First-principles data

Compound, Space group, Case, Method, Slip vector length [Å]
rhodium silicide, "P213, No. 198", "slip by [110] on (001), d = 1.43 Å between the atomic planes on either side of the cut", r²SCAN, 6.623